DFT results

At the PBEsol level, Cd$_3$P$_2$ (cadmium phosphide) in Pn-3m shows a formation energy from the elements of 0.16 eV atom⁻¹. Experimentally, Cd3P2 (P42/nmc) has a formation enthalpy of -24 kcal/mol.
At the LDA level, Bi$_2$RuFeO$_6$ in Pmm2 (remark: doubtful) shows a density of states N(E) averaged over approximately E$_F$ ± 0.2 eV of 0.427 states/eV per atom, a spin polarisation near the Fermi level of -56.43 % and a maximum atom-resolved spin moment of 3.473 Bohr magnetons.